According to the study of doping limits (r²SCAN, against HSE06's band edges), Tl3LaO6 (thallium lanthanum oxide) [#206] has a p-type pinning energy relative to the VBM of 1.69 eV and an n-type doping limit below the CBM of -1.30 eV.
According to the study of doping limits (r²SCAN, against HSE06's band edges), natrotantite (Na2Ta4O11) has a p-type pinning energy relative to the VBM of 1.65 eV and an n-type doping limit below the CBM of 0.43 eV.
At the the study of doping limits (r²SCAN, against HSE06's band edges) level, Sc3AlO6 (scandium aluminum oxide) [#206] shows a p-type pinning energy relative to the VBM of 0.75 eV and an n-type doping limit below the CBM of -0.08 eV.
At the the study of doping limits (r²SCAN+rVV10, against HSE06's band edges) level, Ga4GeSb2Te [#121] shows a p-type pinning energy relative to the VBM of -0.05 eV and an n-type doping limit below the CBM of 0.57 eV.
According to the study of doping limits (r²SCAN, against HSE06's band edges), Ca3GeH2 [Cmcm] has a p-type pinning energy relative to the VBM of -0.17 eV.
According to the study of doping limits (r²SCAN, against HSE06's band edges), KSn(SO4)F [P-1] has a p-type pinning energy relative to the VBM of 0.89 eV.
At the the study of doping limits (r²SCAN, against HSE06's band edges) level, NaSrHfNbO6 [#216] shows a p-type pinning energy relative to the VBM of 2.32 eV.
At the the study of doping limits (r²SCAN+rVV10, against HSE06's band edges) level, pyrite-type CdSe2 shows a p-type pinning energy relative to the VBM of -0.46 eV.